Calculated properties

formula & symmetry & system & theory & ionization energy [eV] \\
\hline
ordered ZnSe0.2Te0.8 & I-4, no. 82 & (100)-oriented surface, 9.5 Å film & DFT (PBE) & 5.2 \\